HSE06+D3(BJ) run on ScBiSb2Se2Te4 (space group Pm, no. 6) finished: computed direct gap Eg,dir = 1.195 eV